{"compound": "W₂TiTa₃C₃", "space_group": "P3m1", "method": "DFT (PBEsol)", "lowest optical-branch frequency at the BZ center (negative for an imaginary mode) [cm^-1]": 21.98}